First-principles data

When ZnGa₂Te₂S₂ in P1 is calculated with r²SCAN+rVV10, the 11 component of the elastic stiffness tensor in Voigt notation is 60.1 GPa, the 12 component of the elastic stiffness tensor in Voigt notation is 31.5 GPa, the 13 component of the elastic stiffness tensor in Voigt notation is 36.5 GPa, the 22 component of the elastic stiffness tensor in Voigt notation is 67.7 GPa, the 23 component of the elastic stiffness tensor in Voigt notation is 35.6 GPa and the 33 component of the elastic stiffness tensor in Voigt notation is 73.1 GPa. When IrAuZn in P4/nmm is calculated with DFT (r2SCAN), the ε2^inter(3 eV) is 15 and the ε2^inter(5 eV) is 7.0. We ran DFT (r2SCAN) on Hf2Zr7Rh2 in C2/m and found that its density of states at the Fermi level with spin-orbit coupling is 1.20 per eV per atom and its cohesive energy with SOC is 5.84 eV/atom. We ran DFT (r2SCAN) on BaMnIrP₂ in I4̄m2 and found that its Drude plasma frequency is 1.66 eV, its vF,rms is 2.81 ×10⁵ m/s, its product of resistivity and mean free path is 55.3 ×10⁻¹⁶ Ω m², its plasma frequency along the direction where it is lowest is 1.60 eV, its maximum plasma energy ħω_p is 1.70 eV and its ρλ along the most favorable axis is 47.9 ×10⁻¹⁶ Ω m².